{"compound": "GeSi3O8", "space_group": "P2/m", "system": "neutral Si vacancy (site 2 of 2), 48-atom cell", "method": "GGA-PBEsol", "average outward displacement of the defect's nearest neighbors [angstrom]": 0.134, "maximum atomic displacement in the host lattice [angstrom]": 0.168}
{"compound": "SnAlCuO4", "space_group": "Imma, No. 74", "system": "Sn_{Cu}^{0} center, cell size N_atoms = 28", "method": "GGA-PBE", "average outward displacement of the defect's nearest neighbors [angstrom]": 0.109, "maximum atomic displacement in the host lattice [angstrom]": 0.122}
{"compound": "ordered Sc0.25Al0.75N", "space_group": "Pm-3m, No. 221", "system": "Al_{Sc}^{0} center, cell size N_atoms = 32", "method": "r2SCAN meta-GGA", "average outward displacement of the defect's nearest neighbors [angstrom]": -0.083, "maximum atomic displacement in the host lattice [angstrom]": 0.083}
{"compound": "InGa2As2Sb", "space_group": "P3m1", "system": "neutral Sb vacancy, 24-atom cell", "method": "DFT-LDA", "average outward displacement of the defect's nearest neighbors [angstrom]": -0.202, "maximum atomic displacement in the host lattice [angstrom]": 0.377}
{"compound": "VAl3O6", "space_group": "R3", "system": "neutral V vacancy, 40-atom cell", "method": "GGA-PBE", "average outward displacement of the defect's nearest neighbors [angstrom]": 0.122, "maximum atomic displacement in the host lattice [angstrom]": 0.349}
{"compound": "Zr2Al4C5", "space_group": "R-3m, No. 166", "system": "V_{C}^{0} center (next to 3 Al and 3 Zr), cell size N_atoms = 33", "method": "GGA-PBEsol", "average outward displacement of the defect's nearest neighbors [angstrom]": 0.134, "maximum atomic displacement in the host lattice [angstrom]": 0.159}
{"compound": "RuWO4", "space_group": "P-42_1m, No. 113", "system": "V_{O}^{0} center (next to 1 Ru and 2 W), cell size N_atoms = 24", "method": "GGA-PBEsol", "average outward displacement of the defect's nearest neighbors [angstrom]": -0.104, "maximum atomic displacement in the host lattice [angstrom]": 0.265}
{"compound": "CsCl-type cobalt monoaluminide", "system": "V_{Co}^{0} center, cell size N_atoms = 32", "method": "GGA-PBEsol", "average outward displacement of the defect's nearest neighbors [angstrom]": -0.061, "maximum atomic displacement in the host lattice [angstrom]": 0.061}
{"compound": "Nb4C3N", "space_group": "Fmm2", "system": "neutral N-on-C antisite (site 1 of 2), 24-atom cell", "method": "GGA-PBE", "average outward displacement of the defect's nearest neighbors [angstrom]": 0.005, "maximum atomic displacement in the host lattice [angstrom]": 0.014}
{"compound": "AlIn2As3", "space_group": "P3m1, No. 156", "system": "V_{Al}^{0} center (site 1 of 2), cell size N_atoms = 48", "method": "GGA-PBE", "average outward displacement of the defect's nearest neighbors [angstrom]": 0.005, "maximum atomic displacement in the host lattice [angstrom]": 0.164}
{"compound": "wurtzite GaAs", "space_group": "P63mc", "system": "neutral As vacancy, 36-atom cell", "method": "GGA-PBEsol", "average outward displacement of the defect's nearest neighbors [angstrom]": -0.197, "maximum atomic displacement in the host lattice [angstrom]": 0.381}
{"compound": "HgCdSeTe", "space_group": "R3m", "system": "neutral Se-on-Te antisite, 28-atom cell", "method": "GGA-PBE", "average outward displacement of the defect's nearest neighbors [angstrom]": -0.121, "maximum atomic displacement in the host lattice [angstrom]": 0.147}
{"compound": "ordered Zr0.5Ti0.5Si", "space_group": "Pmc2_1, No. 26", "system": "V_{Zr}^{0} center, cell size N_atoms = 32", "method": "GGA-PBEsol", "average outward displacement of the defect's nearest neighbors [angstrom]": -0.129, "maximum atomic displacement in the host lattice [angstrom]": 0.171}
{"compound": "ordered Si0.5Sn0.5", "space_group": "P1, No. 1", "system": "V_{Sn}^{0} center (site 3 of 4), cell size N_atoms = 32", "method": "DFT-LDA", "average outward displacement of the defect's nearest neighbors [angstrom]": -0.529, "maximum atomic displacement in the host lattice [angstrom]": 0.607}
{"compound": "ordered Sn0.75Ge0.25O2", "space_group": "Immm, No. 71", "system": "V_{O}^{0} center (site 3 of 3), cell size N_atoms = 24", "method": "GGA-PBEsol", "average outward displacement of the defect's nearest neighbors [angstrom]": -0.027, "maximum atomic displacement in the host lattice [angstrom]": 0.178}
{"compound": "ordered Sn0.75Si0.25C", "space_group": "P-43m, No. 215", "system": "Sn_{Si}^{0} center, cell size N_atoms = 32", "method": "DFT-LDA", "average outward displacement of the defect's nearest neighbors [angstrom]": 0.227, "maximum atomic displacement in the host lattice [angstrom]": 0.227}
{"compound": "Ti4Si3Ge", "space_group": "Fmmm", "system": "neutral Si vacancy (next to 2 Ge, 2 Si and 8 Ti), 32-atom cell", "method": "r2SCAN meta-GGA", "average outward displacement of the defect's nearest neighbors [angstrom]": -0.015, "maximum atomic displacement in the host lattice [angstrom]": 0.067}
{"compound": "WSiC2", "space_group": "P3m1, No. 156", "system": "Si_{W}^{0} center (site 2 of 3), cell size N_atoms = 48", "method": "r2SCAN meta-GGA", "average outward displacement of the defect's nearest neighbors [angstrom]": -0.157, "maximum atomic displacement in the host lattice [angstrom]": 0.163}
{"compound": "AlInPSb", "space_group": "R3m, No. 160", "system": "V_{Sb}^{0} center, cell size N_atoms = 28", "method": "GGA-PBE", "average outward displacement of the defect's nearest neighbors [angstrom]": -0.160, "maximum atomic displacement in the host lattice [angstrom]": 1.215}
{"compound": "MoSSe", "space_group": "P-6m2", "system": "neutral Mo vacancy (next to 6 Se), 24-atom cell", "method": "r²SCAN+D3(BJ)", "average outward displacement of the defect's nearest neighbors [angstrom]": -0.067, "maximum atomic displacement in the host lattice [angstrom]": 0.068}
{"compound": "HfGe2N4", "space_group": "R3m", "system": "neutral Ge-on-Hf antisite (6-fold site), 28-atom cell", "method": "GGA-PBEsol", "average outward displacement of the defect's nearest neighbors [angstrom]": -0.114, "maximum atomic displacement in the host lattice [angstrom]": 0.124}
{"compound": "Al2GaIn3N6", "space_group": "P3m1, No. 156", "system": "Al_{In}^{0} center (site 2 of 3), cell size N_atoms = 36", "method": "GGA-PBEsol", "average outward displacement of the defect's nearest neighbors [angstrom]": -0.209, "maximum atomic displacement in the host lattice [angstrom]": 0.227}
{"compound": "In3Cu3VTi", "space_group": "P4mm, No. 99", "system": "Vac_{V}^{0} center, cell size N_atoms = 32", "method": "GGA-PBEsol", "average outward displacement of the defect's nearest neighbors [angstrom]": -0.110, "maximum atomic displacement in the host lattice [angstrom]": 0.361}
{"compound": "Ga2AlSc3N6", "space_group": "C2/m, No. 12", "system": "V_{Sc}^{0} center (site 2 of 2), cell size N_atoms = 36", "method": "GGA-PBE", "average outward displacement of the defect's nearest neighbors [angstrom]": 0.112, "maximum atomic displacement in the host lattice [angstrom]": 0.135}